a-InGaZnO (In:Ga:Zn = 1:1:4), Zn atom (bonded to 4 O at 1.93 to 2.05 Å), defect-free quenched configuration #2 / r²SCAN (remark: such values missed their lab check; a learned potential made the glass) / quadrupole coupling C_Q of ⁶⁷Zn -17.4 MHz / field-gradient asymmetry η 0.39
amorphous InGaZnO4 of low density (5.53 g/cm³), Zn atom (bonded to 5 O at 1.92 to 2.24 Å), defect-free, quenched sample 6 / r2SCAN with semicore states (remark: such values missed their lab check; a learned potential made the glass) / quadrupole coupling C_Q of ⁶⁷Zn -23.7 MHz
amorphous In-Ga-Zn oxide (In:Ga:Zn = 1:1:2), Zn atom (bonded to 4 O; 3.87 Å from the defect) at an O vacancy holding one H (charge -1; as H on metal; the missing O was bonded to 2 In and 2 Zn; nearest metals Zn at 1.6 Å, In at 1.9 Å, Zn at 2.3 Å, In at 2.8 Å and Zn at 3.5 Å) / r²SCAN (remark: such values missed their lab check; a learned potential made the glass; metals trap two of the electrons, and in HSE06 such forms are almost never as stable as charge +1) / quadrupole coupling C_Q of ⁶⁷Zn 21.3 MHz / field-gradient asymmetry η 0.27
amorphous In-Ga-Zn oxide (In:Ga:Zn = 2:1:3), Zn atom (bonded to 5 O; 3.33 Å from the defect) at an O vacancy holding one H (charge -1; as H on metal; the missing O was bonded to 1 In, 1 Ga and 2 Zn; nearest metals In at 1.9 Å, Ga at 1.9 Å, Zn at 2.4 Å, Zn at 2.4 Å and Zn at 3.4 Å) / LAK on r2SCAN geometries (remark: such values missed their lab check; a learned potential made the glass; it may ionize in a larger cell; metals trap two of the electrons, and in HSE06 such forms are almost never as stable as charge +1) / quadrupole coupling C_Q of ⁶⁷Zn 36.5 MHz
a-InGaZnO (In:Ga:Zn = 5:1:3), Zn atom (bonded to 5 O; to 6 O without the defect; 3.69 Å from the defect) at interstitial H (charge -1; as a hydroxyl; nearest metals In at 2.5 Å, In at 2.6 Å, In at 2.6 Å, In at 2.7 Å and Zn at 3.4 Å) / HSE06 on r2SCAN geometries (remark: such values missed their lab check; a learned potential made the glass; it may ionize in a larger cell; metals trap two of the electrons, and in HSE06 such forms are almost never as stable as charge +1; includes a lasting rearrangement of the glass) / quadrupole coupling C_Q of ⁶⁷Zn 24.0 MHz
a-Ga-Zn-O (cation ratio Ga:Zn = 1:5), Zn atom (bonded to 4 O; 2.56 Å from the defect) at interstitial H (charge +1; as a hydroxyl; nearest metals Zn at 2.4 Å, Zn at 2.4 Å, Zn at 2.6 Å, Zn at 2.8 Å and Zn at 2.8 Å) / LAK on r2SCAN geometries (remark: such values missed their lab check; a learned potential made the glass; includes a lasting rearrangement of the glass) / quadrupole coupling C_Q of ⁶⁷Zn -22.3 MHz
a-In-Zn-O (cation ratio In:Zn = 1:2), Zn atom (bonded to 4 O at 1.92 to 2.09 Å), defect-free quenched configuration #2 / LAK on r2SCAN geometries (remark: such values missed their lab check; a learned potential made the glass) / quadrupole coupling C_Q of ⁶⁷Zn 21.3 MHz
a-InGaZnO (In:Ga:Zn = 4:2:3), Zn atom (bonded to 4 O; to 5 O without the defect; 3.98 Å from the defect) at an O vacancy (charge +2; the missing O was bonded to 1 In, 1 Ga and 1 Zn; nearest metals Zn at 2.0 Å, Ga at 2.5 Å, In at 2.5 Å, Zn at 3.2 Å and Ga at 3.6 Å) / r²SCAN (remark: such values missed their lab check; a learned potential made the glass) / quadrupole coupling C_Q of ⁶⁷Zn 31.0 MHz / field-gradient asymmetry η 0.26
a-InGaZnO (In:Ga:Zn = 5:1:6), Zn atom (bonded to 5 O at 2.02 to 2.24 Å), defect-free quenched configuration #2 / r²SCAN (remark: such values missed their lab check; a learned potential made the glass) / quadrupole coupling C_Q of ⁶⁷Zn 17.1 MHz / field-gradient asymmetry η 0.41
amorphous In-Ga-Zn oxide (In:Ga:Zn = 1:3:6), Zn atom (bonded to 4 O; to 5 O without the defect; 2.58 Å from the defect) at an O vacancy holding one H (charge -1; as H on metal; the missing O was bonded to 2 Ga and 2 Zn; nearest metals Ga at 1.3 Å, Zn at 1.8 Å, Zn at 2.0 Å, Zn at 3.1 Å and Ga at 3.6 Å) / r²SCAN (remark: such values missed their lab check; a learned potential made the glass; metals trap two of the electrons, and in HSE06 such forms are almost never as stable as charge +1; includes a lasting rearrangement of the glass) / quadrupole coupling C_Q of ⁶⁷Zn 29.7 MHz / field-gradient asymmetry η 0.34
a-Ga-Zn-O (cation ratio Ga:Zn = 2:1), Zn atom (bonded to 4 O at 1.89 to 2.06 Å), defect-free quenched configuration #2 / r2SCAN with semicore states (remark: such values missed their lab check; a learned potential made the glass) / quadrupole coupling C_Q of ⁶⁷Zn 23.2 MHz
amorphous In-Zn oxide (In:Zn = 1:1), Zn atom (bonded to 4 O at 1.92 to 2.12 Å), defect-free, quenched sample 4 / r²SCAN (remark: such values missed their lab check; a learned potential made the glass) / quadrupole coupling C_Q of ⁶⁷Zn 23.1 MHz / field-gradient asymmetry η 0.73
a-InGaZnO (In:Ga:Zn = 3:1:2), Zn atom (bonded to 5 O at 1.93 to 2.32 Å), defect-free quenched configuration #7 / r2SCAN with semicore states (remark: such values missed their lab check; a learned potential made the glass) / quadrupole coupling C_Q of ⁶⁷Zn 21.2 MHz
a-InGaZnO (In:Ga:Zn = 2:1:2), Zn atom (neighbours O at 1.97, 2.01 and 2.03 Å; H at 1.61 Å; nearest metal Ga at 3.05 Å; 1.61 Å from the defect) at an O vacancy holding two H (charge +2; as one H on metal and a hydroxyl; the missing O was bonded to 2 In, 1 Ga and 1 Zn; nearest metals Zn at 1.9 Å, In at 2.2 Å, Ga at 2.4 Å, In at 2.6 Å and Zn at 3.2 Å) / HSE06 on r2SCAN geometries (remark: such values missed their lab check; a learned potential made the glass) / quadrupole coupling C_Q of ⁶⁷Zn -20.0 MHz / field-gradient asymmetry η 0.83
a-InGaZnO (In:Ga:Zn = 2:2:1), Zn atom (bonded to 4 O; 3.65 Å from the defect) at interstitial H (charge +1; as a hydroxyl; nearest metals In at 2.3 Å, In at 2.6 Å, In at 2.7 Å, In at 2.7 Å and Ga at 3.0 Å) / LAK on r2SCAN geometries (remark: such values missed their lab check; a learned potential made the glass; includes a lasting rearrangement of the glass) / quadrupole coupling C_Q of ⁶⁷Zn 29.2 MHz
a-In-Zn-O (cation ratio In:Zn = 2:1), Zn atom (bonded to 4 O at 1.93 to 2.01 Å), defect-free quenched configuration #1 / HSE06 on r2SCAN geometries (remark: such values missed their lab check; a learned potential made the glass; the sign means little, as η is near 1) / quadrupole coupling C_Q of ⁶⁷Zn -19.3 MHz